DFT results

CaYNiGa$_3$ (space group P$\bar{4}$m2) | PBEsol | bulk modulus 70 GPa
Li$_3$Ni$_2$Zn$_8$ (space group I$\bar{4}$3m) | r2SCAN | bulk modulus 82 GPa
YAl$_3$N$_4$ (space group Pmc2$_1$) | r2SCAN | bulk modulus 179 GPa
CaWO4 (space group Pbcn) | r2SCAN | bulk modulus 81 GPa; vs experiment: CaWO4 (scheelite, I41/a): bulk modulus = 76.5 GPa (single crystal, 298 K, adiabatic)
Hf$_2$BiH (space group P4/nmm) | r2SCAN+rVV10 | bulk modulus 55 GPa
NaCo2As2 (space group I4/mmm) | r2SCAN | bulk modulus 54 GPa
Zr$_3$PS$_4$ (space group R$\bar{3}$m) | PBEsol | bulk modulus 35 GPa
NiPd (space group R$\bar{3}$m) | r2SCAN | bulk modulus 193 GPa